Computed values

rock-salt cerium monocarbide was studied in r2SCAN+rVV10, where its theoretical bandgap energy equals 0.0 eV.
Within HSE06, Tl5P3O10 (C2) is found to have a theoretical bandgap energy of 4.2 eV.
C15 HfW2 (Fd-3m, no. 227) was studied in PBE, where its theoretical bandgap energy equals 0.0 eV.
Ba3Si6O12N2 (P-3, no. 147) was studied in HSE06, where its theoretical bandgap energy equals 6.3 eV. Experimentally, Ba3Si6O12N2 (P-3) has an optical gap of 5.25 eV (powder, Tauc plot with exponent 1/2, diffuse reflectance).
Within r2SCAN, Ra2ScGaO5 (P63/mmc) is found to have a theoretical bandgap energy of 2.4 eV.
Within HSE06, La2Pr2O4Se3 (Amm2) (remark: 4f levels left out) is found to have a theoretical bandgap energy of 2.4 eV.
Hf6CBr12 (R-3) was studied in r2SCAN+rVV10, where its theoretical bandgap energy equals 0.6 eV.
Al2GeSiSe6 (P1, no. 1) was studied in HSE06, where its theoretical bandgap energy equals 2.5 eV.
Zr2OsPdAs2 (P21/m) was studied in PBEsol, where its theoretical bandgap energy equals 0.0 eV.
NaLuO2 (R-3m, no. 166) was studied in GW (G0W0 from r2SCAN), where its theoretical bandgap energy equals 6.5 eV.
Within r2SCAN, Co5Ni26Si12 (P321, no. 150) is found to have a theoretical bandgap energy of 0.0 eV.
BaLa2O2F4 (I4/mmm, no. 139) was studied in r2SCAN+rVV10, where its theoretical bandgap energy equals 4.7 eV.
Within r2SCAN, Ni4OsIr3 (P-4m2, no. 115) is found to have a theoretical bandgap energy of 0.0 eV.
Within HSE06, LuMgHfN3 (Imm2) is found to have a theoretical bandgap energy of 1.5 eV.
Ba5Cd4Zn6O15 (C2/m, no. 12) was studied in HSE06, where its theoretical bandgap energy equals 2.3 eV.
Within r2SCAN+rVV10, BiTe2 (C2/m, no. 12) is found to have a theoretical bandgap energy of 0.0 eV.
Within HSE06, NaLaO2 (I41/amd) is found to have a theoretical bandgap energy of 4.6 eV.
Within r2SCAN, Tl3AsSe4 (R3m, no. 160) is found to have a theoretical bandgap energy of 0.9 eV.
Within HSE06, CaPtH4 (I4/mcm, no. 140) is found to have a theoretical bandgap energy of 2.9 eV.
Li7AlTa2O10 (C2) was studied in GW (G0W0 from r2SCAN), where its theoretical bandgap energy equals 6.3 eV.
rhombohedral tungsten disulphide was studied in HSE06, where its theoretical bandgap energy equals 1.6 eV. As measured, it has an optical gap of 2.07 eV (3R).
Cu3TeI (P213, no. 198) was studied in r2SCAN+rVV10, where its theoretical bandgap energy equals 0.7 eV.
Within HSE06, Pr2OSe2 (P21/c, no. 14) (remark: 4f levels left out) is found to have a theoretical bandgap energy of 2.9 eV.
Within HSE06+D3, In2TeO6 (P321) is found to have a theoretical bandgap energy of 3.4 eV.
Be4Al5B11O28 (P1) was studied in DD-r2SCANH, where its theoretical bandgap energy equals 10.4 eV.
LaPdSbO6 (P312, no. 149) was studied in r2SCAN+rVV10, where its theoretical bandgap energy equals 2.2 eV.
Within HSE06+D3, stannic oxide (P42/nmc, no. 137) is found to have a theoretical bandgap energy of 2.9 eV. In experiments on SnO2 (phase not stated), the band gap is 3.6 eV (macroscopic bulk).
Within r2SCAN, Y3Nb2Si3 (P63/mcm) is found to have a theoretical bandgap energy of 0.0 eV.
Within HSE06, barium diselenide (C2/c, no. 15) is found to have a theoretical bandgap energy of 1.6 eV.
Within r2SCAN, NaHf4Tc3Au2 (P4/mmm, no. 123) is found to have a theoretical bandgap energy of 0.0 eV.
Within HSE06, Na5Sr2Sb3 (I4/mmm, no. 139) is found to have a theoretical bandgap energy of 1.3 eV.
CsHS (I4/m) was studied in HSE06, where its theoretical bandgap energy equals 4.6 eV.